Computed values

Compound	Symmetry	Case	Theory	Surface energy γ [J/m^2]
Ti₂TaC₃	P3̄m1, #164	(101̄0) slab, film 10.7 angstroms in thickness	SevenNet-0 (machine-learned potential)	3.58
Al₆Zn₂Ni	P6̄2m, #189	(101̄0) slab, film 11.9 angstroms in thickness	DFT-PBEsol	1.04